First-principles data

Calculations on the reaction O-H* + Hf(OtBu)4 → O-Hf(OtBu)3* + tBuOH (Hf(OtBu)4 = tetrakis(tert-butoxo)hafnium) at a full inhibitor layer of (dimethylamino)trimethylsilane (bound by SiMe3(NMe2) + H* → SiC3H9* + C2H7N; 2.8 per nm²), less one molecule per cell, on amorphous SiO2 with 4.1 OH per nm² (1.45 nm² cell, gas at 10 Pa) with transition-state theory on rev-vdW-DF2//r2SCAN+rVV10 (remark: not checked against measurements; one patch of a glass that a learned potential made; the slab has a lower form; with estimated vibrations) yield a log10 of the site-normalised net rate (s⁻¹) at 150 °C, parallel reactions not considered of -6.3, a log10 of the site-normalised net rate (s⁻¹) at 250 °C, parallel reactions not considered of -6.3 and a log10 of the site-normalised net rate (s⁻¹) at 350 °C, parallel reactions not considered of -6.3.